DFT results

Within HSE06, the lead gallium oxide PbGa2O4 in Ama2 is found to have a calculated energy band gap of 4.84 eV.

the lithium lutetium carbide LiLuC in Pnma was studied in r2SCAN+D4, where its calculated Kane energy at the minimum direct band gap equals 0.27 eV and its calculated absorption onset relative to the band gap equals 0.19 eV.